Simulation summary

Task: estimate the r²SCAN+rVV10 result for the etch step (*NH)(*O)2SiF + HF(g) + NH3(g) → (*NH)(*O)SiF2 + *OH + NH3(g) (HF breaking the Si-O back bond, with NH3 as the proton's relay; NH in place of one of the site's O neighbours) on α-cristobalite SiO2(101) at a single-silanol coverage of 4.9 groups/nm² (computational cell spanning 1.63 nm² in the surface plane) (remark: not checked against measurements; a better way to the gas may need less).
Answer: E_des of the gaseous product 0.60 eV

Q: What does HSE06-D3(BJ)//r²SCAN+rVV10 give for the etch step (*Ge)SiCl3 + *Ge-Cl → *Ge-*Ge + SiCl4(g) (SiCl4 leaving, with a neighbour's Cl; once the site has reacted with 2 Cl2; Ge in place of three of the site's Si neighbours) on mono-Cl-terminated Si(100)-(2×1) (one Cl bonded to each dimer atom) (simulation cell with a 1.18 nm² cross-section parallel to the surface) (remark: r2SCAN+rVV10 missed its lab check on desorption; a better way to the gas may need less; includes the strain of a crowded layer; other bonds change too)?
A: The energy change on desorption of the gaseous product is 0.36 eV.

Task: estimate the HSE06-D3(BJ)//r²SCAN+rVV10 result for the reaction O-H* + WF6 → O-WF5* + HF (first ligand exchange) on hydroxylated m-HfO2(-111) (2.3 terminal OH nm⁻², 2.3 bridging OH nm⁻²) (cell cross-section 1.31 nm² parallel to the surface) (remark: not checked against measurements; includes a rearrangement after desorption; other bonds change too).
Answer: ΔE_des of the gaseous product -0.16 eV